Mg2 O3 Zn1(010) surface (Immm, no. 71), 8.6 Å film by PBE+D3(BJ) => electron affinity 2.8 eV
aluminum nitride(110) surface (F-43m, no. 216), 12.4 Å film by HSE06 hybrid DFT => electron affinity 2.5 eV; vs experiment: AlN (phase not stated): electron affinity = 1.9 eV (clean surface, approximate)
ordered WS0.5Se1.5 (P2/m, no. 10), ultrathin sheet, 2 layers by PBE+D3(BJ) => electron affinity 3.6 eV
copper aluminum telluride(110) surface (I-42d, no. 122), 6.5 Å film by DFT (PBE) => electron affinity 4.8 eV
ordered W0.5Mo0.5O3 (Pm, no. 6), ultrathin sheet, 1 layer by HSE06@PBE (remark: doubtful) => electron affinity 6.6 eV
ordered WS1.5Se0.5 (Pmn21, no. 31), ultrathin sheet, 1 layer by r2SCAN+rVV10 (remark: doubtful) => electron affinity 4.0 eV
chromium sulfur bromide (Pmmn, no. 59), ultrathin sheet, 2 layers by HSE06 hybrid DFT => electron affinity 5.1 eV
La4N2Se3 (Pnnm), (100) surface, 10.8 Å film by DFT (PBE) => electron affinity 3.4 eV
Ca4 O1 P2(100) surface (I4/mmm, no. 139), 8.9 Å film by DFT (PBEsol) => electron affinity 2.1 eV
β-silicon nitride(0001) surface, 7.3 Å film by PBE+D3(BJ) => electron affinity 3.8 eV; vs experiment: Si3N4 (amorphous): electron affinity = 2.1 eV
ZnGeCl6, neutral Ge-on-Zn antisite in a sheet, 32-atom cell by DFT (PBE) => electron affinity 5.2 eV
B1 Ca3 N3(110) surface (P4/mmm, no. 123), 7.6 Å film by HSE06@PBE => electron affinity 1.8 eV
Hf1 Se6 Sn2 (C2/m, no. 12), ultrathin sheet, 2 layers by PBE0@PBE => electron affinity 5.1 eV
thortveitite-type scandium disilicate(110) surface, 5.1 Å film by DFT (PBE) => electron affinity 3.4 eV
diamond-cubic germanium(111) surface (Fd-3m, no. 227), 16.6 Å film, hydrogen-capped by DFT (PBEsol) => electron affinity 4.2 eV
RuSeTe (Pmn21), (100) surface, 9.8 Å film by HSE06 hybrid DFT (remark: doubtful: the step to a band edge, which was taken from another method's bands, may not hold here) => electron affinity 4.7 eV
Ge1 Si5(100) surface (I-4m2, no. 119), 5.8 Å film, hydrogen-capped by DFT (PBE) => electron affinity 3.2 eV
ordered AlAs0.5Sb0.5(11-20) surface (R3m, no. 160), 18.7 Å film by revTPSS => electron affinity 4.4 eV
o-hafnia(100) surface (Pca21, no. 29), 10.4 Å film by DFT (PBE) => electron affinity 2.9 eV; vs experiment: HfO2 (phase not stated): electron affinity = 2.5 eV
theta-aluminum oxide(100) surface, 11.5 Å film by WC => electron affinity 2.8 eV; vs experiment: Al2O3 (phase not stated): electron affinity = 1.92 eV
ordered Sn0.5Ge0.5Sb2Te4 (C2/m, no. 12), ultrathin sheet, 1 layer by HSEsol => electron affinity 4.2 eV
lithium nitride hydride(110) surface (I41/a, no. 88), 6.8 Å film by r2SCAN meta-GGA => electron affinity 1.3 eV
ordered Sn0.5Ge0.5Bi2Te4 (P-1, no. 2), ultrathin sheet, 2 layers by HSE06@PBE => electron affinity 4.2 eV
zincblende boron phosphide(110) surface (F-43m, no. 216), 6.4 Å film by PBEsol+D3(BJ) => electron affinity 5.3 eV
ramsdellite manganese dioxide(001) surface (Pnma, no. 62), 4.6 Å film by DFT (PBE) (remark: not the ground state) => electron affinity 6.0 eV; vs experiment: MnO2 (β, P42/mnm): electron affinity = 5.29 eV (pyrolytic, n-type, high vacuum after heat treatment)
ordered Mg0.25Cd0.75S0.5Te0.5(11-20) surface (R3m, no. 160), 8.7 Å film by DFT (PBEsol) => electron affinity 4.1 eV
rutile germania(001) surface, 7.2 Å film by DFT (PBEsol) => electron affinity 6.5 eV
ordered CdS0.25Se0.25Te0.5(010) surface (Cm, no. 8), 8.8 Å film by DFT (PBEsol) => electron affinity 4.1 eV
ordered SnSe0.5S1.5 (P-3m1, no. 164), ultrathin sheet, 1 layer by PBE+D3(BJ) => electron affinity 5.2 eV
Bi1 Sb1 Se1 Te2 (R3m, no. 160), ultrathin sheet, 1 layer by PBEsol+D3 (remark: doubtful) => electron affinity 4.2 eV
Be1 Cd1 Hg1 Se3(11-20) surface (P3m1, no. 156), 4.1 Å film by r2SCAN meta-GGA => electron affinity 3.8 eV
sanmartinite (zinc tungstate), (001)-oriented surface, 10.0 Å film by rVV10 => electron affinity 4.6 eV